Crystal; Space group; Functional; Result
AlAgCuMg3Y3; P-6; DFT (r2SCAN); "states at the Fermi level per eV per atom of its element (Y 4d) 1.32; states at the Fermi level per eV per atom of its element (Cu 3d) 0.070; states at the Fermi level per eV per atom of its element (Ag 4d) 0.049; states at the Fermi level per eV per atom of its element (Al 3p) 0.57"
Bi3AgCa3; C2/m; r²SCAN+rVV10; "states at the Fermi level per eV per atom of its element (Ca 3d) 0.060; states at the Fermi level per eV per atom of its element (Ag 4d) 0.015; states at the Fermi level per eV per atom of its element (Bi 6s) 0.006; states at the Fermi level per eV per atom of its element (Bi 6p) 0.13"
SnAl2Zn2; I4/mmm; DFT (r2SCAN); "states at the Fermi level per eV per atom of its element (Zn 3d) 0.015; states at the Fermi level per eV per atom of its element (Al 3p) 0.34; states at the Fermi level per eV per atom of its element (Sn 5s) 0.11; states at the Fermi level per eV per atom of its element (Sn 5p) 0.51"
GdCoAl4Si2; P4/mmm; DFT (r2SCAN); "states at the Fermi level per eV per atom of its element (Gd 5d) 0.30; states at the Fermi level per eV per atom of its element (Gd 4f) 0.088; states at the Fermi level per eV per atom of its element (Co 3d) 0.12; states at the Fermi level per eV per atom of its element (Al 3p) 0.14; states at the Fermi level per eV per atom of its element (Si 3p) 0.17"
CaIrSi; P4/nmm; DFT (r2SCAN); "states at the Fermi level per eV per atom of its element (Ca 3d) 0.55; states at the Fermi level per eV per atom of its element (Ir 5d) 0.26; states at the Fermi level per eV per atom of its element (Si 3p) 0.31"
YbCmSe3; Cmcm; r²SCAN+rVV10; "states at the Fermi level per eV per atom of its element (Yb 5d) 0.041; states at the Fermi level per eV per atom of its element (Yb 4f) 2.23; states at the Fermi level per eV per atom of its element (Cm 6d) 0.031; states at the Fermi level per eV per atom of its element (Cm 5f) 0.032; states at the Fermi level per eV per atom of its element (Se 4p) 0.25"
V2Ru5Ir; Amm2; DFT (r2SCAN); "states at the Fermi level per eV per atom of its element (V 3d) 0.97; states at the Fermi level per eV per atom of its element (Ru 4d) 0.98; states at the Fermi level per eV per atom of its element (Ir 5d) 0.65"
Y5MgGa4; P4/mmm; DFT (r2SCAN); "states at the Fermi level per eV per atom of its element (Y 4d) 0.64; states at the Fermi level per eV per atom of its element (Ga 4s) 0.047; states at the Fermi level per eV per atom of its element (Ga 4p) 0.22"
In2SrBa; Fm-3m; DFT (r2SCAN); "states at the Fermi level per eV per atom of its element (Ba 5d) 0.35; states at the Fermi level per eV per atom of its element (Sr 4d) 0.45; states at the Fermi level per eV per atom of its element (In 5s) 0.044; states at the Fermi level per eV per atom of its element (In 5p) 0.64"
GaIn2Mg; P4/mmm; DFT (r2SCAN); "states at the Fermi level per eV per atom of its element (In 5s) 0.10; states at the Fermi level per eV per atom of its element (In 5p) 0.27; states at the Fermi level per eV per atom of its element (Ga 4s) 0.12; states at the Fermi level per eV per atom of its element (Ga 4p) 0.28"
Cu2IrLa2; C2/m; DFT (r2SCAN); "states at the Fermi level per eV per atom of its element (La 5d) 0.94; states at the Fermi level per eV per atom of its element (La 4f) 0.073; states at the Fermi level per eV per atom of its element (Ir 5d) 0.34; states at the Fermi level per eV per atom of its element (Cu 3d) 0.10"
Bi4InAu3Ba2; P-4m2; r²SCAN+rVV10; "states at the Fermi level per eV per atom of its element (Ba 5d) 0.22; states at the Fermi level per eV per atom of its element (Au 5d) 0.091; states at the Fermi level per eV per atom of its element (In 5s) 0.15; states at the Fermi level per eV per atom of its element (In 5p) 0.20; states at the Fermi level per eV per atom of its element (Bi 6s) 0.027; states at the Fermi level per eV per atom of its element (Bi 6p) 0.38"